{"compound": "CsCuZrSe3", "space_group": "Cmcm, No. 63", "system": "(011) surface", "method": "r2SCAN meta-GGA", "surface energy per unit area [J m⁻²]": 0.36}
{"compound": "KSn2I4Br", "space_group": "P21/c", "system": "(100) surface", "method": "r2SCAN meta-GGA", "remark": "perhaps lowered by a distortion", "surface energy per unit area [J m⁻²]": 0.09}
{"compound": "PaPt3", "space_group": "P63/mmc, No. 194", "system": "(10-12) surface", "method": "r2SCAN meta-GGA", "surface energy per unit area [J m⁻²]": 1.69}
{"compound": "GeS2", "space_group": "Fdd2", "system": "(011) surface", "method": "r2SCAN meta-GGA", "surface energy per unit area [J m⁻²]": 0.23}
{"compound": "La3NiBi", "space_group": "Pnma, No. 62", "system": "(101) surface", "method": "r2SCAN meta-GGA", "surface energy per unit area [J m⁻²]": 0.75}
{"compound": "Sr2NiNbO6", "space_group": "I4/m, No. 87", "system": "(121) surface", "method": "r2SCAN meta-GGA", "surface energy per unit area [J m⁻²]": 1.17}
{"compound": "Ti4Ir7Ge6", "space_group": "Im-3m, No. 229", "system": "(110) surface", "method": "r2SCAN meta-GGA", "surface energy per unit area [J m⁻²]": 1.93}
{"compound": "Rh3In6Te", "space_group": "Fmm2, No. 42", "system": "(331) surface", "method": "r2SCAN meta-GGA", "surface energy per unit area [J m⁻²]": 1.04}